DFT results

| Formula | Space group | Case | Functional | Remark | Isotropic hyperfine constant a(²⁹Si) [MHz] | Anisotropic ²⁹Si hyperfine constant b (A∥ = a + 2b) [MHz] |
|---|---|---|---|---|---|---|
| Si | - | $\mathrm{Au_{Si}}$-$\mathrm{C_{i}}$ associate, charge -2, spin 1/2, about Cs symmetry, nucleus: Si with 1 C at 1.86 Å, 3 Si at 2.30 to 2.49 Å and 1 Au at 2.42 Å, 1.86 Å from the atom with the most spin | PBEsol on HSE06 geometries | another electronic state than HSE06's; the isotropic part lacks core polarization | 10.6 | 0.41 |
| 4H-SiC | P6$_{3}$mc | $\mathrm{V_{C}}$-$\mathrm{H_{i}}$ associate, 4H polytype, charge 0, spin 1/2, on the quasi-cubic site of C, about Cs symmetry, nucleus: Si with 4 C at 1.87 to 1.90 Å, 3.02 Å from the atom with the most spin, mean of 2 alike | r2SCAN on HSE06 geometries | the isotropic part lacks core polarization | -16.7 | -1.64 |
| beta-Si3N4 | P63/m | Pt on Si's site, charge -1, spin 1/2, about C1 symmetry, nucleus: Si with 4 N at 1.65 to 1.75 Å, 3.09 Å from the atom with the most spin | DD-PBE0 on HSE06 geometries | the isotropic part lacks core polarization | -5.29 | -0.71 |
| Si2N2O | Cmc21 | F on O's site next to a vacancy of N, charge -1, spin 1/2, about C1 symmetry, nucleus: Si with 3 N at 1.75 to 1.77 Å and 1 Si at 2.51 Å, 2.51 Å from the atom with the most spin | HSE06 | the isotropic part lacks core polarization | -523 | -22.2 |
| α-quartz SiO$_{2}$ | - | $\mathrm{C_{O}}$-$\mathrm{C_{O}}$ associate, charge -1, spin 1/2, about C1 symmetry, nucleus: Si with 3 O at 1.63 to 1.66 Å and 1 C at 1.80 Å, 2.83 Å from the atom with the most spin | DD-PBE0 on HSE06 geometries | the isotropic part lacks core polarization | 30.0 | -2.62 |
| zinc-blende Si$_{0.5}$Ge$_{0.5}$ | F-43m | $\mathrm{V_{Ge}}$-$\mathrm{V_{Si}}$ associate, an ordered alloy, charge -2, spin 1, about Cs symmetry, nucleus: Si with 3 Ge at 2.41 to 2.51 Å, 4.33 Å from the atom with the most spin, mean of 2 alike | PBEsol on HSE06 geometries | not a gapped ground state in this method; the isotropic part lacks core polarization | -30.5 | -2.24 |